First-principles data

| compound | symmetry | case | functional | result |
|---|---|---|---|---|
| Th2CN | No. 166 | - | DFT (r2SCAN) | E_f -1.10 eV atom⁻¹ |
| inverse trirutile Cr2WO6 | No. 136 | (211) slab | r2SCAN+U | specific surface energy 1.53 J m-2 |